When a neutral Ti vacancy in BaTiO3 (Amm2) (30-atom cell, from the pure elements) is calculated with RPBE (remark: doubtful: it includes the strain energy of another functional's geometry), the defect formation enthalpy ΔHf is 13.80 eV.